Calculated properties

lanthanum nickel arsenide LaNiAs2 (space group I-4m2); r2SCAN; interband ε_2 at 0.5 eV 32; interband ε_2 at 0.75 eV 23; interband ε_2 at 1 eV 14; interband ε_2 at 1.25 eV 16; interband ε_2 at 1.5 eV 16; interband ε_2 at 2 eV 15